{"compound": "Al5Ga3N8", "space_group": "C222", "system": "-1.5% uniaxial strain along [100]", "method": "r2SCAN", "cell volume per atom [Å3/atom]": 9}
{"compound": "cubic lithium germanide (Li3Ge)", "space_group": "Fm-3m, no. 225", "method": "r2SCAN", "cell volume per atom [Å3/atom]": 15}
{"compound": "tetragonal gallium aluminum antimonide (Ga5Al2Sb7)", "space_group": "I-4m2, no. 119", "system": "+1.2% uniaxial strain along [001]", "method": "r2SCAN", "cell volume per atom [Å3/atom]": 29}
{"compound": "monoclinic S5 Se3 Sn3 W1", "space_group": "Cm, no. 8", "method": "PBEsol", "cell volume per atom [Å3/atom]": 24}